DFT results

HSE06, with r²SCAN's spin-orbit correction gives Se<sub>5</sub>Te [C2] a calculated energy gap of the cell's light-absorbing material of 1.30 eV.
HSE06, with r²SCAN's spin-orbit correction gives MgNb<sub>2</sub>O<sub>4</sub> [Pnnm] (light: lamp, lifetime: 1, gap: HSE06, bands: semilocal) a calculated energy gap of the cell's light-absorbing material of 2.16 eV.